## Ag2Pt2Ti2O9 (space group P-3c1)
DFT (r2SCAN) results
formation energy per atom: -1.6 eV/atom

## VMgP4O12 (space group C2/c, monoclinic)
r2SCAN+U results
formation energy per atom: -2.6 eV/atom

## W2TaAl2LiN6 (space group C2221, orthorhombic)
DFT (r2SCAN) results
formation energy per atom: -1.2 eV/atom

## FrRaSiPN4 (space group Cmc21)
r2SCAN+D4 results
formation energy per atom: -1.0 eV/atom

## RbKHf4Sb4ON (space group P2/m)
DFT (r2SCAN) results
formation energy per atom: -1.0 eV/atom

## Al2Ge3O9 (space group P2/m, monoclinic)
hybrid DFT (HSE06) results
formation energy per atom: -2.2 eV/atom

## Be12Zn4PoSe15 (space group Cm, monoclinic)
r2SCANh results
formation energy per atom: -0.9 eV/atom

## strontium lutetium copper oxide (Sr2LuCu4O8) (space group Cmmm, orthorhombic)
DFT (r2SCAN) results
formation energy per atom: -1.9 eV/atom

## intermetallic YNiAl2 (space group Cmcm, orthorhombic)
r2SCAN+rVV10 results
formation energy per atom: -0.7 eV/atom

## MnNiKSbO6 (space group P6322, hexagonal)
r2SCAN+U results
formation energy per atom: -1.7 eV/atom

## Zr6In2As3S6 (space group P63/m, hexagonal)
DFT (r2SCAN) results
formation energy per atom: -1.4 eV/atom

## magnesium zinc telluride (Mg3ZnTe4) (space group P3m1, trigonal)
r2SCAN+rVV10 results
formation energy per atom: -0.8 eV/atom

## Co2Mn2GeSi (space group P1, triclinic)
DFT (r2SCAN) results
formation energy per atom: -0.4 eV/atom

## Zr6GeSi (space group P-4, tetragonal)
DFT (r2SCAN) results
formation energy per atom: -0.6 eV/atom

## beta-MoB2 (space group R-3m)
DFT (r2SCAN) results
formation energy per atom: -0.4 eV/atom
measured: MoB2 (hexagonal, P6/mmm): formation enthalpy = -96.3 kJ/mol (298 K)

## Ti4Au2C2N (space group P-3m1)
DFT (r2SCAN) results
formation energy per atom: -1.0 eV/atom

## titanium niobium molybdenum telluride (TiNb4Mo3Te) (space group P4/nmm, tetragonal)
rev-vdW-DF2 results
formation energy per atom: -0.2 eV/atom

## Mg6Se5S (space group C2/m, monoclinic)
DFT (r2SCAN) results
formation energy per atom: -1.5 eV/atom

## W2Se3S4 (space group C2, monoclinic)
r2SCAN+rVV10 results
formation energy per atom: -0.6 eV/atom

## cadmium vanadium oxide (CdV2O5) (space group Cmcm, orthorhombic)
DFT (r2SCAN) results
formation energy per atom: -2.3 eV/atom

## Ag2CdSiTe3S (space group Cm)
HSE06+D3 results
formation energy per atom: -0.2 eV/atom

## manganese vanadium tungsten selenide (MnVW6Se16) (space group Amm2, orthorhombic)
r2SCAN+rVV10 results
formation energy per atom: -0.6 eV/atom

## platinum silicide (PtSi2) (space group Cmce, orthorhombic)
DFT (r2SCAN) results
formation energy per atom: -0.3 eV/atom

## WSi2N4 (space group R-3m, rhombohedral)
DFT (r2SCAN) results
formation energy per atom: -1.1 eV/atom